{"formula": "molybdenum iridium nickel silicide Mo₃Ir₂NiSi₃", "sg": "P3m1", "xc": "BEEF-vdW", "volume [Å³ per atom]": 16}
{"formula": "Cu3Se2", "sg": "R32", "case": "at 16 GPa", "xc": "OFR2", "density of states within about 0.2 eV of the Fermi level [states/eV per atom]": 0.774}
{"formula": "Br₂C₆N₄S₂", "sg": "P2₁/c", "case": "P = 6 GPa", "xc": "HSE06+D3", "lattice constant a [Å]": 3.502, "lattice constant b [Å]": 7.170, "lattice constant c [Å]": 15.11, "density [g/cm³]": 3.148, "mean distance to the nearest neighbour [Å]": 1.452, "mean distance from the Br site to its first shell of neighbours [Å]": 1.840}
{"formula": "Sn2PtS3Se3", "sg": "P3m1", "xc": "HSE06+D3", "computed band gap [eV]": 1.0}
{"formula": "ordered In₀.₅Al₀.₅Bi", "sg": "Cm", "xc": "RPA@r²SCAN", "remark": "doubtful: it includes the strain energy of another functional's geometry", "energy relative to the I-42d order [meV/atom]": 7.248}
{"formula": "Mg2SnSe4", "sg": "Cmc21", "xc": "r2SCAN", "volume [Å³ per atom]": 24}
{"formula": "S₃Sc₅SeSi", "sg": "Cm", "case": "-2.4% (010) biaxial strain", "xc": "HSE06", "volume [Å³ per atom]": 18}
{"formula": "strontium lead hafnium oxide SrPbHf₂O₆", "sg": "Imm2", "xc": "MN15-L", "computed smallest direct gap [eV]": 4.301}